Formula & Space group & System & Functional & Remark & Volume [Å³/atom] \\
\hline
Hg2STe & P3m1 & - & SCAN & - & 30 \\
Ga3CeO4 & Amm2, orthorhombic & pressurized to 15 GPa & DFT (PBE) & - & 12 \\
Ruddlesden-Popper Sr2ZrO4 & I4/mmm, tetragonal & - & revTPSS & - & 16 \\
V3CdN & Pm-3m & - & DFT (PBEsol) & doubtful & 12 \\